First-principles data

Task: estimate the r2SCAN meta-GGA result for Mg-site Zn (next to 3 Se and 1 Te) in trigonal Mg2Cd4Se5Te in P3m1 (on 1 of 8 sublattice sites).
Answer: substitution energy 1.41 eV

Task: estimate the rVV10 result for Se-site In in orthorhombic SeO2 in P2_12_12_1 (on 1 of 8 sublattice sites).
Answer: net spin moment of the cell 0.998 μB and largest spin moment on one atom 0.187 μB

Q: What does r2SCAN meta-GGA give for orthorhombic Ag3BiTe4(010) surface in Pmn2_1 (15.5 Å thick layer)?
A: The surface energy is 0.20 J/m2.

Q: What does HSE06 hybrid DFT give for trigonal Cs2KI3(11-20) surface in P-3m1 (5.2 Å thick layer)?
A: The electron affinity is 1.41 eV.

Q: What does vdW-DF give for stibnite Sb2S3 in Pnma?
A: The theoretical widest gap near the Fermi level is 1.345 eV and the theoretical gap between filled and empty levels is 1.345 eV.
Experimentally, it has a band gap of 1.7 eV (antimonite).

Q: What does r2SCAN+SOC give for Nb-site Sb in A15 Nb3Ge (on 1 of 24 sublattice sites)?
A: The density of states within about 0.4 eV of the Fermi level is 0.782 states/eV per atom.

Task: estimate the HSE06 hybrid DFT result for rhombohedral Sc4Ru3Ga(10-10) surface in R-3m (6.5 Å thick layer) (remark: doubtful: it includes the strain energy of another functional's geometry).
Answer: surface energy 2.09 J/m2

Task: estimate the HSE06 hybrid DFT result for tetragonal MgYGe(001) surface in I4/mmm (15.1 Å thick layer).
Answer: theoretical band gap 0.00 eV

Q: What does PET-OMat-S (machine-learned potential) give for tetragonal RuPtNiAl3 in P4mm?
A: The lowest optical phonon at the zone centre (negative if imaginary) is 91.84 cm⁻¹.

Q: What does r2SCAN+SOC give for rhombohedral Pt2CuIn4(11-20) surface in R-3m (6.4 Å thick layer)?
A: The work function is 4.38 eV.

Q: What does v2-sregTM give for a (101) film of Sc2Sb (thickness ~7 Å, Cu replacing the outermost Sc atoms)?
A: The work function is 4.34 eV.

Q: What does SevenNet-l3i5 (machine-learned potential) give for tetragonal Pd4Co3NiGe4 in I-42m?
A: The volume is 14.0 Å³/atom.

Q: What does r2SCAN meta-GGA give for tetragonal Sc2BiO2 in I4/mmm?
A: The energy of formation is -2.79 eV/atom.

Q: What does DFT (PBEsol) give for Tl substituting for Al in Sc2AlSi2 in P4/mbm (1 in 6)?
A: The substitution energy is 1.27 eV.

Task: estimate the r2SCAN meta-GGA result for orthorhombic Y2Ni3 in Cmce.
Answer: lattice constant a 5.082 Å, lattice constant b 9.069 Å, lattice constant c 7.508 Å, density 6.794 g/cm³, mean distance to the nearest neighbour 2.581 Å and shortest distance between two atoms 2.417 Å

Task: estimate the MGGAC result for Ga-site Re in GaAs (on 1 of 16 sublattice sites).
Answer: theoretical widest gap near the Fermi level 1.169 eV and theoretical gap between filled and empty levels 1.169 eV
In the lab, undoped GaAs (sphalerite, F-43m) shows a band gap of 1.42 eV (298 K).

Task: estimate the DFT-LDA result for a neutral Ni-on-Ga antisite in Sc2NiGa in P4/mmm (32-atom cell, from the pure elements) (remark: doubtful: it includes the strain energy of another functional's geometry).
Answer: defect formation energy 0.86 eV

Task: estimate the HSE06 hybrid DFT result for W-site In in monoclinic SrWO4 in C2/c (on 1 of 4 sublattice sites).
Answer: theoretical widest gap near the Fermi level 3.043 eV, theoretical gap between filled and empty levels 0.583 eV, net spin moment of the cell 3 μB and largest spin moment on one atom 0.849 μB

Task: estimate the HISS result for a (110) film of Zr2PdAl (thickness ~11 Å, Si replacing the outermost Al atoms).
Answer: work function 3.57 eV

Task: estimate the vdW-DF-cx result for tetragonal Hf3Fe2In(110) surface in P4/mmm (12.9 Å thick layer).
Answer: work function 3.87 eV

Q: What does MACE-MPA-0 (machine-learned potential) give for a neutral Hf vacancy (6-fold site) in Hf3SnN2 in P63/mmc (36-atom cell, from the pure elements)?
A: The defect formation energy is 2.77 eV.

Task: estimate the MACE-MPA-0 (machine-learned potential) result for tetragonal ordered TiIn0.5Al0.5 in P4/mmm.
Answer: shear modulus (Hill average) 65.45 GPa, Young's modulus (Hill average) 163.9 GPa, elastic constant C11 198.3 GPa, elastic constant C12 45.84 GPa, elastic constant C13 85.36 GPa and elastic constant C33 161.5 GPa

Task: estimate the HSE06 hybrid DFT result for Ge substituting for As in a sheet of AsP (25% Ge) (remark: doubtful).
Answer: theoretical widest gap near the Fermi level 0.811 eV, net spin moment of the cell 0.500 μB and largest spin moment on one atom 0.119 μB

Q: What does r2SCAN meta-GGA give for a neutral Mg-on-Zn antisite defect (site 1 of 2) in monoclinic MgCdZnO3 in P2/m (24-atom simulation cell)?
A: The mean outward shift of the defect site's first shell of neighbours is -0.016 Å and the largest shift of a host atom is 0.025 Å.

Q: What does r2SCAN+rVV10 give for Zn-site Mn in tetragonal Cu2ZnGeTe4 in I-4 (on 1 of 4 sublattice sites)?
A: The net spin moment of the cell is 5 μB and the largest spin moment on one atom is 4.381 μB.

Task: estimate the DFT (PBEsol) result for orthorhombic Ca2SnTe3(010) surface in Immm (9.5 Å thick layer).
Answer: electron affinity 3.38 eV

Task: estimate the r2SCAN meta-GGA result for orthorhombic Ti2ZnGe3(010) surface in Amm2 (3.7 Å thick layer).
Answer: mean distance to the nearest neighbour 2.537 Å, distance between the film's outermost nuclei 4.827 Å and shortest distance between two atoms 2.503 Å

Task: estimate the r2SCAN meta-GGA result for cubic VW3(110) surface in Fm-3m (6.6 Å thick layer) (remark: doubtful).
Answer: density of states within about 0.2 eV of the Fermi level 0.941 states/eV per atom

Q: What does r2SCAN meta-GGA give for monoclinic MgHg2Te3(010) surface in Cc (6.9 Å thick layer)?
A: The ionization energy is 5.25 eV.

Task: estimate the r2SCAN meta-GGA result for neutral interstitial Au in monoclinic WAs2 in C2/m (36-atom simulation cell).
Answer: largest shift of a host atom 0.516 Å

Q: What does DFT (PBEsol) give for rhombohedral LiTl2TiCl6(10-10) surface in R-3 (4.0 Å thick layer)?
A: The net moment is 0.10 μB/atom.

Task: estimate the r2SCAN meta-GGA result for a neutral Pt vacancy (site 5 of 5) in Mg3WPt12 in P4/mmm (32-atom cell).
Answer: mean outward shift of the defect site's first shell of neighbours -0.053 Å and largest shift of a host atom 0.157 Å